ZrTiSe₄ [#10] by DFT-LDA → density of electronic states g(E) within roughly 0.2 eV on either side of the Fermi level 0.227 states/eV per atom
Cd2PdIn [F-43m] by WC → density of electronic states g(E) within roughly 0.2 eV on either side of the Fermi level 0.262 states/eV per atom, mean Fermi velocity ⟨vF⟩ 11.23 10⁵ m/s
MoRu₂Co₃ [#156] by PW91 → density of electronic states g(E) within roughly 0.2 eV on either side of the Fermi level 1.162 states/eV per atom, electron spin polarization in an energy window around EF -3.60 %, maximum site-projected spin moment 1.238 μB
Ti₃Ta₃Al₂C₄ [#156] by MACE-MPA-0 (machine-learned potential) → formation enthalpy -0.74 eV per atom
ZrN [#225], at the lattice parameters of TiN by WC → density of electronic states g(E) within roughly 0.2 eV on either side of the Fermi level 0.256 states/eV per atom, mean Fermi velocity ⟨vF⟩ 12.30 10⁵ m/s
Mg₈S₇Se [#156] by PBE+D3 → average electron effective mass 0.26 mₑ
W₄SeS₇ [#160], under biaxial strain of +0.5% in the (0001) plane by PBE+D3(BJ) → unit-cell parameter a 6.375 Å, unit-cell parameter c 18.25 Å, calculated density 8.057 g cm⁻³, mean NN distance 2.421 Å, d_min(W–first shell) 2.411 Å, maximum first-shell bond length around tungsten 2.533 Å
AsP₂ [#12] by r2SCAN+rVV10 (remark: doubtful: it includes the strain energy of another functional's geometry) → energy relative to the P21/m phase -46.00 meV/atom
Na₂Te [#194], at 0.5 GPa by DFT-LDA → theoretical electronic band gap 0.81 eV
Fe₄Co₃Pt [#229] by PET-OMat-S (machine-learned potential) (remark: without LO-TO splitting) → highest Γ-point phonon frequency 290 cm-1
HfN [#194], ε_[0001] = +2.4%, uniaxial by MACE-MPA-0 (machine-learned potential) (remark: without LO-TO splitting) → highest Γ-point phonon frequency 538 cm-1
PbHgTe₂ [#160] by DFT-LDA → harmonic average of the effective mass of holes over crystal directions 0.397 mₑ